Relaxed structures from a DFT study of these cases:
- C on O's site with added H near the interface of amorphous Al2O3 on bixbyite In2O3(001)
- C on O's site near the interface of amorphous Al2O3 on bixbyite In2O3(001)

They can include metastable forms and reference structures, such as a clean host or a free molecule. Learned potentials proposed many of the starting structures, and made any amorphous part.

A periodic cell (Al44CIn48O137, charge -2), relaxed in HSE06:
230
Lattice="10.1571 0 0 0 10.1571 0 0 0 26.5713" pbc="T T T"
O 1.576 1.07 0.009
O 6.51 3.945 0.206
O 1.946 4.467 0.17
O 3.867 9.424 0.35
In 2.662 7.713 0.901
In 0.102 4.915 1.006
In 7.883 2.643 1.149
In 7.594 7.699 1.134
In 0.209 9.777 1.08
In 2.713 2.782 1.187
In 5.293 5.38 1.177
In 5.272 0.527 1.252
O 9.311 1.191 2.113
O 1.183 6.378 2.119
O 6.307 9.051 2.123
O 4.184 4.003 2.235
O 3.987 6.749 2.289
O 1.714 9.108 2.413
O 3.651 1.31 2.537
O 8.766 4.107 2.474
O 6.756 6.285 2.493
O 9.062 8.613 2.471
O 6.489 1.681 2.642
O 1.379 3.591 2.647
In 7.822 0.083 3.324
In 2.643 5.206 3.293
In 0.483 7.713 3.631
In 5.505 7.715 3.636
In 9.985 2.652 3.668
In 4.904 2.651 3.75
In 2.657 0.123 3.971
In 7.784 5.195 4.027
O 4.003 8.692 4.728
O 1.349 1.677 4.817
O 6.437 3.655 4.81
O 9.1 6.774 4.78
O 6.78 9.155 4.835
O 8.742 1.251 4.856
O 3.653 4.113 4.899
O 1.728 6.329 4.857
O 9.201 4.01 5.242
O 6.314 6.411 5.21
O 1.25 9.085 5.191
O 4.093 1.307 5.262
In 0.154 0.476 6.209
In 2.686 2.684 6.217
In 7.774 2.679 6.218
In 5.219 4.878 6.228
In 0.149 5.563 6.209
In 2.669 7.757 6.198
In 7.75 7.756 6.191
In 5.229 9.945 6.188
O 9.173 9.104 7.136
O 6.335 1.349 7.165
O 1.271 4.032 7.183
O 4.096 6.424 7.178
O 6.799 4.114 7.54
O 8.724 6.345 7.524
O 3.642 9.191 7.509
O 1.718 1.27 7.558
O 9.12 1.713 7.617
O 1.33 6.791 7.611
O 6.406 8.742 7.592
O 4.028 3.653 7.658
In 7.744 0.164 8.386
In 2.687 5.239 8.424
In 0.494 2.701 8.749
In 4.862 7.791 8.735
In 9.945 7.778 8.736
In 5.579 2.709 8.781
In 2.687 0.164 9.087
In 7.762 5.249 9.09
O 9.11 3.663 9.838
O 6.412 6.834 9.8
O 1.343 8.756 9.802
O 6.799 1.301 9.931
O 4.022 1.736 9.918
O 3.646 6.386 9.949
O 8.72 9.213 9.878
O 1.708 4.136 9.953
O 1.258 1.374 10.309
O 6.357 4.078 10.289
O 9.194 6.437 10.282
O 4.111 9.167 10.272
In 5.194 0.55 11.348
In 2.683 2.701 11.324
In 7.783 2.725 11.291
In 0.121 4.897 11.286
In 5.275 5.647 11.323
In 2.714 7.832 11.276
In 7.682 7.815 11.268
In 0.124 9.999 11.25
O 4.143 4.065 12.178
O 6.29 9.185 12.233
O 1.236 6.449 12.325
O 9.211 1.381 12.363
O 6.862 6.337 12.527
O 9.09 8.756 12.528
O 1.714 9.222 12.499
O 8.746 4.12 12.599
O 6.423 1.836 12.659
O 1.358 3.686 12.692
O 4.039 6.896 12.706
O 3.606 1.381 12.817
In 2.717 5.302 13.326
In 7.747 0.135 13.394
In 0.392 7.83 13.762
In 4.921 2.8 13.862
In 10.009 2.811 13.942
In 7.86 5.393 14.108
In 2.478 0.099 14.21
In 5.306 7.934 14.275
O 3.742 4.372 14.809
O 8.981 7.023 14.893
O 7.087 9.025 14.866
O 0.609 9.491 14.931
O 6.726 3.612 15.085
O 9.525 4.455 15.145
O 8.659 1.352 15.19
O 1.237 1.77 15.222
O 6.099 6.149 15.218
O 5.622 1.337 15.299
O 1.638 6.585 15.337
C 3.748 8.994 15.441
Al 7.147 2.029 15.832
Al 8.142 8.195 15.966
Al 10.051 0.43 16.1
Al 0.338 5.521 16.142
Al 6.116 4.794 16.307
Al 4.568 0.366 16.366
Al 3.249 4.866 16.416
Al 2.575 7.757 16.427
O 1.617 4.22 16.552
Al 1.818 2.383 16.897
O 3.519 1.72 16.989
O 9.19 9.23 16.966
O 4.718 4.095 17.145
O 7.162 7.611 17.305
O 7.516 4.834 17.386
O 3.378 6.352 17.382
O 9.743 6.577 17.384
O 0.583 1.24 17.58
O 7.341 2.072 17.592
O 5.682 9.967 17.599
O 1.603 8.52 17.749
Al 8.058 6.33 18.157
Al 9.998 8.212 18.321
Al 4.059 2.992 18.45
Al 8.028 3.501 18.485
Al 5.995 8.339 18.483
O 2.258 3.003 18.642
Al 6.577 0.828 18.764
O 9.609 4.082 18.873
O 4.229 8.155 18.99
Al 4.183 6.31 19.107
O 6.049 6.439 19.136
Al 2.59 8.734 19.234
Al 0.813 0.818 19.304
O 5.025 1.77 19.442
Al 0.974 3.709 19.642
O 4.23 4.493 19.598
O 8.813 7.149 19.551
O 6.915 9.374 19.579
O 9.85 9.601 19.592
O 2.506 0.286 19.693
O 6.852 3.811 19.719
O 7.729 1.41 20.103
O 1.748 7.544 20.128
O 0.355 2.157 20.349
Al 5.983 5.189 20.495
Al 8.309 9.825 20.641
O 1.849 4.828 20.733
Al 3.931 1.002 20.773
Al 6.456 2.524 20.932
O 4.297 6.335 21.062
Al 8.482 6.837 21.253
Al 3.6 4.277 21.427
Al 1.477 6.445 21.403
O 3.086 2.432 21.513
Al 9.278 2.262 21.645
O 7.242 5.7 21.673
O 5.527 1.194 21.782
O 5.423 3.951 21.775
O 7.861 8.414 21.842
O 3.732 9.466 21.769
O 9.967 6.186 22.004
O 9.162 0.518 22.072
O 7.752 2.961 22.118
Al 4.008 7.694 22.145
O 0.207 3.379 22.61
O 2.39 7.275 22.75
Al 1.915 2.789 22.899
O 1.499 0.906 22.965
Al 6.891 4.26 23.035
O 2.876 4.393 23.124
Al 2.944 10.107 23.197
Al 0.018 0.028 23.41
Al 9.962 4.976 23.357
Al 6.912 8.324 23.351
Al 5.706 1.186 23.51
O 5.207 7.72 23.473
O 0.131 8.514 23.95
O 6.862 10.019 24.032
O 8.419 4.723 24.111
O 4.094 0.871 24.152
O 6.144 2.723 24.193
O 6.104 5.382 24.169
O 7.934 7.417 24.442
O 0.917 5.809 24.501
Al 1.771 7.603 24.47
O 2.505 9.269 24.634
O 1.701 2.949 24.692
O 9.49 0.977 24.811
Al 4.845 6.359 24.904
Al 2.425 4.699 24.99
Al 7.501 5.827 25.207
Al 7.915 0.314 25.4
O 3.168 6.805 25.392
Al 9.457 7.77 25.396
Al 0.46 2.155 25.613
Al 5.317 3.223 25.645
O 4.213 4.609 25.593
Al 3.208 0.406 25.746
O 6.063 6.725 26.284
O 0.874 8.032 26.332
O 8.613 9.117 26.336
O 4.226 1.95 26.448
O 8.806 6.316 26.508
O 6.945 1.131 26.552
O 9.579 3.152 26.568

A periodic cell (Al44CIn48O137, charge -2), relaxed in HSE06:
230
Lattice="10.1571 0 0 0 10.1571 0 0 0 26.5713" pbc="T T T"
O 1.582 1.057 -0.002
O 9.594 3.141 0.01
O 6.537 3.936 0.212
O 1.957 4.508 0.184
O 3.862 9.404 0.338
In 2.643 7.713 0.901
In 0.096 4.914 1
In 5.279 5.365 1.148
In 7.585 7.696 1.123
In 0.204 9.776 1.072
In 5.266 0.517 1.244
In 7.89 2.632 1.151
In 2.716 2.786 1.158
O 9.311 1.184 2.116
O 1.169 6.376 2.123
O 6.297 9.045 2.12
O 4.182 3.995 2.231
O 3.972 6.741 2.269
O 1.704 9.106 2.414
O 3.645 1.303 2.524
O 8.768 4.101 2.475
O 6.742 6.276 2.482
O 9.05 8.61 2.469
O 6.485 1.671 2.642
O 1.381 3.576 2.635
In 7.814 0.075 3.316
In 2.634 5.197 3.275
In 0.471 7.711 3.622
In 5.493 7.703 3.617
In 4.897 2.642 3.734
In 9.983 2.646 3.658
In 2.65 0.118 3.956
In 7.772 5.189 4.01
O 3.995 8.686 4.714
O 1.341 1.667 4.81
O 6.428 3.647 4.799
O 1.719 6.32 4.845
O 9.089 6.769 4.771
O 6.77 9.149 4.828
O 8.736 1.242 4.853
O 3.642 4.103 4.888
O 9.191 4.003 5.234
O 6.307 6.404 5.197
O 1.24 9.079 5.187
O 4.086 1.299 5.252
In 0.145 0.469 6.199
In 2.679 2.673 6.198
In 7.767 2.672 6.201
In 5.209 4.868 6.205
In 0.138 5.558 6.187
In 2.658 7.75 6.177
In 7.737 7.749 6.172
In 5.22 9.935 6.169
O 4.085 6.416 7.138
O 9.157 9.1 7.13
O 6.326 1.339 7.157
O 1.259 4.022 7.159
O 1.711 1.264 7.55
O 6.785 4.103 7.526
O 8.712 6.341 7.51
O 3.633 9.186 7.497
O 9.109 1.704 7.61
O 4.018 3.638 7.643
O 1.312 6.787 7.594
O 6.399 8.735 7.583
In 7.734 0.159 8.371
In 2.667 5.223 8.378
In 0.49 2.693 8.731
In 4.847 7.783 8.703
In 9.928 7.777 8.714
In 5.566 2.687 8.759
In 2.686 0.162 9.076
In 7.75 5.242 9.062
O 9.1 3.661 9.809
O 6.393 6.825 9.788
O 1.317 8.769 9.771
O 6.786 1.28 9.931
O 4.017 1.719 9.911
O 1.698 4.126 9.929
O 3.619 6.381 9.87
O 8.71 9.222 9.882
O 1.254 1.376 10.305
O 6.354 4.061 10.261
O 9.153 6.449 10.273
O 4.11 9.15 10.273
In 0.116 4.896 11.246
In 5.214 5.59 11.226
In 2.651 7.807 11.209
In 7.671 7.839 11.233
In 2.68 2.696 11.316
In 7.782 2.715 11.268
In 0.118 10.02 11.259
In 5.183 0.538 11.354
O 4.126 4.03 12.142
O 1.195 6.452 12.254
O 6.287 9.179 12.302
O 9.211 1.409 12.372
O 8.713 4.157 12.538
O 6.74 6.428 12.535
O 1.723 9.226 12.471
O 6.429 1.831 12.647
O 3.961 6.791 12.557
O 9.043 8.805 12.554
O 1.345 3.682 12.679
O 3.631 1.374 12.825
In 2.649 5.295 13.349
In 7.74 0.176 13.447
In 0.411 7.881 13.732
In 4.943 2.794 13.875
In 5.359 7.675 13.922
In 10.035 2.805 13.955
In 7.928 5.446 14.026
In 2.615 0.057 14.223
O 3.85 4.402 14.741
O 8.955 7.131 14.848
O 0.741 9.52 14.927
O 9.562 4.536 15.044
O 6.74 3.622 15.107
O 1.595 6.632 15.128
O 6.993 9.131 15.075
O 8.698 1.353 15.194
O 6.292 6.199 15.169
C 3.936 8.795 15.219
O 5.74 1.291 15.269
O 1.254 1.806 15.263
Al 7.204 2.08 15.861
Al 5.441 9.817 15.867
Al 8.182 8.198 16.043
Al 10.148 0.415 16.121
Al 0.391 5.583 16.073
Al 6.325 4.898 16.302
Al 2.652 7.683 16.261
Al 3.354 4.54 16.405
O 1.551 4.304 16.534
O 3.523 2.701 16.838
Al 1.729 2.545 16.936
O 9.285 9.214 16.972
O 3.286 6.239 17.125
O 4.974 4.593 17.342
O 7.71 4.792 17.384
O 9.873 6.585 17.388
O 7.256 7.519 17.366
O 0.636 1.256 17.594
O 7.331 2.07 17.612
O 1.743 8.536 17.589
O 5.789 9.82 17.565
Al 8.261 6.261 18.191
Al 0.036 8.164 18.436
Al 4.433 6.028 18.528
Al 3.985 3.066 18.561
Al 8.004 3.469 18.59
Al 6.082 8.229 18.575
Al 6.525 0.807 18.75
O 2.158 2.951 18.777
O 4.263 7.908 18.863
O 9.543 4.128 19.085
Al 2.681 8.646 19.102
O 6.131 6.403 19.186
Al 0.877 0.835 19.324
O 4.945 1.728 19.363
O 4.159 4.546 19.618
O 8.878 7.151 19.583
O 6.869 9.379 19.649
O 9.86 9.648 19.588
O 2.567 0.203 19.651
O 6.757 3.834 19.731
Al 0.938 3.72 19.787
O 1.498 7.621 19.917
O 7.692 1.436 20.068
O 0.349 2.122 20.409
Al 5.931 5.254 20.593
Al 8.317 9.854 20.632
Al 3.927 1.003 20.765
O 1.842 4.899 20.789
Al 6.466 2.55 20.956
O 4.411 6.207 21.349
Al 1.408 6.547 21.286
Al 8.472 6.845 21.268
O 3.087 2.447 21.522
Al 3.615 4.415 21.503
Al 9.307 2.268 21.705
O 7.263 5.693 21.716
O 5.527 1.203 21.758
O 5.433 3.917 21.809
O 3.773 9.439 21.766
O 7.861 8.421 21.851
O 9.961 6.225 22.007
O 9.142 0.523 22.092
O 7.775 2.963 22.127
Al 4.047 7.663 22.204
O 0.244 3.402 22.623
O 2.34 7.344 22.635
Al 1.958 2.8 22.933
O 1.504 0.902 22.98
Al 6.907 4.258 23.045
O 2.905 4.396 23.192
Al 2.951 10.09 23.174
Al 9.978 5.006 23.345
Al 0.018 0.029 23.413
Al 6.93 8.335 23.367
Al 5.702 1.187 23.492
O 5.224 7.754 23.552
O 0.135 8.521 23.955
O 6.867 10.03 24.03
O 4.089 0.868 24.137
O 8.443 4.72 24.115
O 6.158 2.708 24.202
O 6.117 5.366 24.191
O 7.951 7.411 24.448
Al 1.765 7.592 24.397
O 0.904 5.851 24.497
O 2.529 9.235 24.61
O 1.714 2.962 24.722
O 9.49 0.982 24.812
Al 4.874 6.374 24.899
Al 2.455 4.754 25.011
Al 7.521 5.819 25.209
O 3.155 6.745 25.296
Al 7.916 0.317 25.399
Al 9.475 7.76 25.4
Al 0.466 2.152 25.61
Al 3.209 0.387 25.727
Al 5.339 3.213 25.654
O 4.247 4.611 25.666
O 6.074 6.736 26.29
O 8.616 9.114 26.331
O 4.234 1.935 26.441
O 0.878 8.047 26.35
O 8.815 6.311 26.516
O 6.949 1.121 26.562

A periodic cell (Al44CIn48O137), relaxed in HSE06:
230
Lattice="10.1571 0 0 0 10.1571 0 0 0 26.5713" pbc="T T T"
O 6.437 4.004 0.141
O 1.917 4.467 0.267
O 3.846 9.467 0.364
In 2.647 7.765 0.956
In 7.845 2.683 1.113
In 0.059 4.94 1.084
In 7.587 7.743 1.149
In 0.181 9.818 1.073
In 5.264 0.562 1.25
In 2.688 2.775 1.25
In 5.326 5.428 1.264
O 9.288 1.234 2.087
O 1.171 6.422 2.135
O 6.293 9.087 2.126
O 4.173 4.033 2.228
O 3.982 6.785 2.329
O 1.691 9.164 2.408
O 3.644 1.335 2.549
O 8.716 4.125 2.473
O 6.77 6.335 2.518
O 9.052 8.657 2.47
O 6.476 1.728 2.619
O 1.349 3.627 2.684
In 7.806 0.125 3.322
In 2.63 5.242 3.315
In 0.466 7.758 3.647
In 9.956 2.671 3.68
In 5.5 7.766 3.666
In 4.901 2.682 3.76
In 2.646 0.156 3.99
In 7.779 5.228 4.054
O 3.99 8.738 4.743
O 1.336 1.704 4.824
O 6.429 3.687 4.817
O 9.091 6.811 4.791
O 6.772 9.197 4.844
O 8.729 1.279 4.856
O 3.646 4.144 4.893
O 1.714 6.367 4.87
O 9.191 4.042 5.247
O 6.312 6.447 5.218
O 1.237 9.117 5.195
O 4.087 1.344 5.269
In 0.145 0.505 6.215
In 2.676 2.716 6.215
In 7.768 2.709 6.223
In 5.208 4.915 6.222
In 0.141 5.598 6.217
In 2.658 7.794 6.206
In 7.745 7.792 6.199
In 5.219 9.983 6.202
O 6.336 1.378 7.174
O 1.262 4.064 7.182
O 4.093 6.465 7.162
O 9.171 9.134 7.157
O 6.793 4.151 7.544
O 8.718 6.381 7.538
O 3.636 9.222 7.526
O 1.709 1.298 7.566
O 9.112 1.741 7.621
O 4.022 3.691 7.645
O 1.319 6.833 7.629
O 6.403 8.771 7.606
In 7.75 0.183 8.389
In 2.683 5.273 8.396
In 0.494 2.717 8.742
In 4.861 7.817 8.735
In 5.581 2.748 8.758
In 9.935 7.808 8.754
In 2.683 0.196 9.091
In 7.75 5.284 9.087
O 9.12 3.692 9.844
O 6.411 6.87 9.848
O 6.816 1.334 9.927
O 4.037 1.767 9.875
O 1.711 4.157 9.933
O 3.645 6.411 9.908
O 1.331 8.793 9.854
O 8.711 9.237 9.913
O 1.264 1.395 10.341
O 6.366 4.109 10.302
O 9.161 6.462 10.304
O 4.093 9.195 10.296
In 0.146 4.927 11.249
In 5.245 0.573 11.28
In 2.709 2.77 11.266
In 7.801 2.752 11.266
In 5.243 5.677 11.294
In 2.692 7.836 11.254
In 7.706 7.811 11.316
In 0.107 10.011 11.27
O 4.141 4.101 12.175
O 1.261 6.455 12.201
O 6.305 9.207 12.242
O 9.223 1.399 12.391
O 8.775 4.156 12.601
O 4.019 6.91 12.643
O 9.113 8.761 12.598
O 1.622 9.2 12.645
O 3.699 1.437 12.695
O 6.473 1.869 12.653
O 1.397 3.706 12.719
O 6.747 6.403 12.663
In 7.729 0.144 13.406
In 2.712 5.373 13.391
In 4.957 2.854 13.788
In 0.474 7.713 13.767
In 10.043 2.824 13.854
In 2.782 0.105 14.016
In 7.835 5.298 14.114
In 5.442 7.848 14.123
O 9.028 6.81 14.708
O 3.889 4.433 14.818
O 7.171 8.997 14.91
O 1.266 1.46 15.102
O 6.667 3.677 15.079
O 1.794 6.452 15.059
O 5.727 1.33 15.239
O 8.66 1.353 15.182
O 9.344 4.105 15.347
C 3.946 9.008 15.384
O 6.236 6.319 15.456
O 9.991 9.049 15.556
Al 8.435 8.118 15.686
Al 7.187 2.107 15.785
Al 10.1 0.569 15.911
Al 4.73 0.355 16.312
Al 6.045 4.839 16.304
O 3.154 8.372 16.277
O 1.659 3.865 16.377
Al 3.178 4.784 16.384
Al 0.1 4.757 16.682
Al 1.856 7.252 16.722
Al 1.934 2.129 16.855
O 3.633 1.62 16.951
O 4.696 4.094 17.152
O 0.249 6.415 17.267
O 7.503 4.943 17.39
O 8.256 7.897 17.441
O 0.546 1.1 17.503
O 7.275 2.076 17.566
O 2.887 6.022 17.63
O 5.674 9.838 17.652
O 1.306 8.475 18.044
O 9.742 3.915 18.288
Al 7.721 6.441 18.293
Al 4.085 2.97 18.415
Al 7.975 3.522 18.389
Al 9.847 7.859 18.461
O 2.299 2.834 18.564
Al 6.52 0.806 18.793
Al 5.643 8.382 18.785
O 6.184 6.668 19.068
O 3.993 8.016 19.103
Al 0.633 0.662 19.25
O 4.989 1.746 19.434
Al 0.974 3.588 19.417
Al 3.237 6.123 19.423
Al 2.428 8.685 19.385
O 9.606 9.472 19.546
O 4.224 4.457 19.597
O 8.923 6.743 19.587
O 6.878 3.879 19.686
O 2.326 0.24 19.779
O 6.69 9.391 19.766
O 7.685 1.403 20.083
O 0.183 2.154 20.163
O 1.836 4.859 20.28
O 1.956 7.264 20.307
Al 5.864 5.279 20.441
Al 8.193 9.773 20.71
Al 3.879 0.964 20.796
Al 6.407 2.55 20.91
O 4.28 6.274 21.091
Al 8.528 6.698 21.33
Al 3.629 4.144 21.351
O 3.036 2.41 21.517
Al 9.178 2.221 21.565
O 5.383 3.926 21.744
O 7.17 5.675 21.653
Al 1.606 6.111 21.684
O 5.48 1.203 21.765
O 7.891 8.312 21.837
O 3.675 9.469 21.772
O 9.139 0.491 22.037
O 7.692 2.947 22.089
O 10.006 6.042 22.072
Al 3.962 7.684 22.157
O 0.098 3.327 22.508
O 2.476 4.625 22.663
Al 1.784 2.816 22.819
O 2.394 7.295 22.866
O 1.462 0.938 22.978
Al 6.851 4.244 23.04
Al 2.908 10.123 23.221
Al 10.137 0.049 23.423
Al 9.933 4.876 23.449
Al 6.901 8.278 23.356
Al 5.693 1.177 23.497
O 5.181 7.721 23.46
O 0.094 8.539 23.963
O 6.866 10.007 23.992
O 4.077 0.89 24.144
O 8.368 4.668 24.142
O 6.109 2.73 24.161
O 6.077 5.392 24.155
O 7.912 7.373 24.45
O 1.606 3.139 24.593
O 0.842 5.829 24.573
Al 1.735 7.673 24.55
O 2.475 9.317 24.672
O 9.464 1.03 24.797
Al 4.788 6.339 24.894
Al 2.298 4.836 25.166
O 4.075 4.571 25.305
Al 7.446 5.79 25.25
Al 7.896 0.333 25.384
Al 9.42 7.759 25.405
O 3.107 6.794 25.47
Al 0.442 2.232 25.587
Al 5.236 3.26 25.584
Al 3.2 0.455 25.763
O 5.987 6.708 26.284
O 0.849 8.057 26.335
O 8.586 9.134 26.318
O 4.191 1.996 26.441
O 1.567 1.156 26.534
O 6.918 1.162 26.521
O 8.759 6.326 26.54
O 9.554 3.216 26.551

A periodic cell (Al44In48O138), relaxed in r2SCAN:
230
Lattice="10.1571 0 0 0 10.1571 0 0 0 26.5713" pbc="T T T"
O 6.537 4.103 0.051
O 1.965 4.502 0.29
O 3.894 9.474 0.323
In 2.677 7.789 0.976
In 7.887 2.724 1.112
In 0.096 4.972 1.113
In 0.216 9.847 1.077
In 7.622 7.77 1.164
In 5.296 0.582 1.25
In 2.719 2.79 1.265
In 5.367 5.455 1.279
O 9.319 1.271 2.061
O 1.215 6.465 2.13
O 6.322 9.117 2.121
O 4.229 4.035 2.209
O 4.02 6.807 2.331
O 1.735 9.193 2.395
O 3.68 1.345 2.534
O 8.744 4.155 2.468
O 6.812 6.357 2.52
O 9.092 8.683 2.457
O 6.518 1.77 2.593
O 1.376 3.663 2.681
In 7.837 0.15 3.326
In 2.675 5.269 3.328
In 9.989 2.695 3.69
In 0.495 7.784 3.66
In 5.53 7.785 3.681
In 4.943 2.696 3.769
In 2.679 0.176 3.998
In 7.81 5.249 4.069
O 1.37 1.726 4.819
O 6.465 3.703 4.818
O 9.119 6.835 4.794
O 4.012 8.752 4.753
O 6.803 9.219 4.846
O 8.759 1.293 4.855
O 3.68 4.164 4.892
O 1.744 6.382 4.879
O 6.336 6.465 5.229
O 1.262 9.133 5.197
O 4.118 1.362 5.268
O 9.23 4.056 5.25
In 0.173 0.518 6.218
In 2.705 2.733 6.22
In 7.796 2.723 6.226
In 5.237 4.932 6.235
In 0.175 5.613 6.225
In 2.687 7.808 6.217
In 7.774 7.807 6.208
In 5.244 9.996 6.21
O 6.355 1.391 7.181
O 1.292 4.081 7.199
O 4.123 6.476 7.2
O 9.207 9.144 7.176
O 3.66 9.235 7.547
O 1.735 1.306 7.572
O 9.13 1.755 7.631
O 6.818 4.159 7.551
O 8.757 6.392 7.553
O 6.431 8.775 7.623
O 4.04 3.698 7.666
O 1.363 6.856 7.659
In 7.775 0.191 8.386
In 2.712 5.285 8.424
In 0.516 2.735 8.734
In 4.883 7.827 8.748
In 5.595 2.74 8.754
In 9.974 7.822 8.76
In 2.695 0.19 9.095
In 7.792 5.28 9.076
O 6.826 1.308 9.949
O 4.056 1.754 9.908
O 9.152 3.711 9.852
O 6.44 6.865 9.858
O 1.347 8.789 9.944
O 8.73 9.251 9.939
O 1.745 4.178 9.978
O 3.66 6.413 9.991
O 1.271 1.403 10.349
O 6.397 4.096 10.312
O 9.2 6.488 10.346
O 4.109 9.181 10.339
In 7.827 2.737 11.237
In 5.256 0.554 11.287
In 2.718 2.728 11.263
In 0.182 4.954 11.256
In 5.283 5.655 11.262
In 7.73 7.827 11.278
In 2.715 7.856 11.322
In 0.119 10.04 11.274
O 4.188 4.069 12.158
O 6.285 9.156 12.289
O 9.217 1.393 12.394
O 1.277 6.472 12.365
O 8.808 4.151 12.601
O 9.077 8.806 12.633
O 6.491 1.856 12.666
O 1.442 3.672 12.747
O 6.782 6.384 12.694
O 4.048 6.921 12.748
O 3.698 1.403 12.795
O 1.662 9.253 12.78
In 2.794 5.272 13.303
In 7.694 0.166 13.43
In 4.984 2.835 13.783
In 10.039 2.79 13.81
In 0.383 7.825 13.77
In 5.567 7.784 13.981
In 7.888 5.263 14.113
In 2.71 0.211 14.165
O 3.975 4.429 14.835
O 9.041 6.796 14.798
O 7.081 8.991 14.955
O 4.192 9.134 14.969
O 1.136 1.411 15.076
O 6.66 3.715 15.092
O 8.589 1.353 15.184
O 5.733 1.343 15.269
O 1.865 5.895 15.288
O 2.015 7.404 15.285
O 9.318 4.034 15.357
O 6.181 6.403 15.563
Al 8.34 8.1 15.735
O 9.852 9.067 15.662
Al 7.165 2.15 15.792
Al 9.979 0.583 15.955
Al 4.803 0.141 16.127
Al 3.131 4.767 16.344
Al 5.995 4.855 16.297
O 1.647 3.766 16.418
O 3.35 1.094 16.454
Al 0.053 4.63 16.704
Al 1.93 2.016 16.818
Al 1.629 7.066 16.993
O 4.654 4.025 17.166
O 7.486 4.906 17.401
O 0.112 6.286 17.356
O 0.496 1.1 17.535
O 8.195 7.901 17.5
O 7.244 2.062 17.566
O 5.657 9.76 17.576
O 2.891 6.006 17.676
O 1.279 8.436 18.068
O 9.737 3.821 18.306
Al 7.736 6.393 18.315
Al 7.957 3.479 18.412
O 2.41 2.746 18.522
Al 9.735 7.966 18.543
Al 4.143 3.14 18.592
Al 6.47 0.792 18.737
Al 5.651 8.346 18.757
O 3.962 8.024 18.988
O 6.188 6.646 19.086
Al 0.608 0.688 19.282
O 4.93 1.713 19.351
Al 1.04 3.558 19.385
Al 2.43 8.702 19.424
Al 3.249 6.158 19.48
O 8.911 6.777 19.633
O 9.569 9.508 19.563
O 6.84 3.888 19.687
O 4.241 4.529 19.683
O 6.639 9.404 19.75
O 2.296 0.247 19.779
O 7.652 1.412 20.031
O 0.239 2.173 20.206
O 1.825 4.882 20.227
O 1.972 7.282 20.329
Al 5.906 5.339 20.495
Al 8.132 9.828 20.733
Al 3.905 0.972 20.786
Al 6.486 2.569 20.934
O 4.341 6.368 21.098
Al 3.706 4.144 21.438
Al 8.55 6.745 21.385
O 3.079 2.433 21.509
Al 9.274 2.267 21.637
O 5.519 1.233 21.738
O 7.216 5.693 21.675
Al 1.615 6.119 21.707
O 3.692 9.492 21.743
O 5.438 3.951 21.773
O 7.874 8.358 21.844
O 9.142 0.526 22.03
O 7.763 2.984 22.081
O 10.024 6.066 22.1
Al 3.991 7.722 22.209
O 0.157 3.376 22.552
O 2.515 4.66 22.64
Al 1.832 2.836 22.849
O 1.47 0.962 22.934
O 2.408 7.322 22.867
Al 6.895 4.257 23.081
Al 2.912 10.146 23.205
Al 10.15 0.062 23.422
Al 6.922 8.3 23.399
Al 5.716 1.194 23.492
Al 9.944 4.91 23.497
O 5.198 7.776 23.497
O 0.1 8.552 23.938
O 6.898 10.041 23.985
O 4.087 0.928 24.1
O 6.14 2.757 24.132
O 6.099 5.434 24.135
O 8.383 4.66 24.169
O 7.94 7.351 24.44
O 1.686 3.153 24.607
O 0.881 5.837 24.577
Al 1.749 7.698 24.57
O 2.491 9.345 24.653
O 9.498 1.073 24.774
Al 4.818 6.361 24.915
Al 2.348 4.879 25.208
O 4.12 4.584 25.297
Al 7.445 5.76 25.316
Al 7.929 0.381 25.387
Al 9.427 7.774 25.408
O 3.127 6.8 25.452
Al 0.489 2.26 25.593
Al 5.287 3.278 25.587
Al 3.233 0.483 25.757
O 6.005 6.748 26.283
O 0.874 8.064 26.301
O 8.603 9.166 26.293
O 4.234 2.018 26.417
O 1.609 1.171 26.515
O 6.93 1.239 26.479
O 9.599 3.261 26.526
O 8.787 6.346 26.543
